Formula; System; Theory; Remark; Result
β-trisilicon tetranitride; substitutional C on the Si site, q = -1, S = 1/2, approximately C1 symmetry; DFT-HSE06; this charge is never the stable one; "spin population summed over all C atoms 0.64 electrons; spin population summed over all N atoms 0.20 electrons; spin population summed over all Si atoms 0.16 electrons"
4H-carborundum; substitutional Mg on the Si site, 4H phase, 0 charge state, spin-1 state, on the Si k site, near-Cs symmetry; DFT-HSE06; -; "spin population summed over all C atoms 1.85 electrons; spin population summed over all Mg atoms 0.10 electrons; spin population summed over all Si atoms 0.05 electrons"
cubic diamond (carbon); H–vacancy defect pair (Hᵢ–V_C), charge state -1, S = 1, approximately C_3v symmetry; r2SCAN on HSE06 geometries; -; "spin population summed over all C atoms 1.92 electrons; spin population summed over all H atoms 0.09 electrons"
alpha-quartz silicon dioxide; Cu–C defect pair (Cuᵢ–C_O), q = 0, S = 1/2, approximately C1 symmetry; r2SCAN on HSE06 geometries; -; "spin population summed over all C atoms 0.69 electrons; spin population summed over all Cu atoms 0.15 electrons; spin population summed over all O atoms 0.11 electrons; spin population summed over all Si atoms 0.05 electrons"